First-principles data

Within HSE, Co2 Mn1 (space group I4/mcm) (remark: doubtful: it includes the strain energy of another functional's geometry) is found to have a ΔHf of 1.05 eV/atom.

Sc2Ru6C (space group Fm-3m) was studied in GGA-PBEsol, where its cell volume per atom equals 13.7 A^3/atom.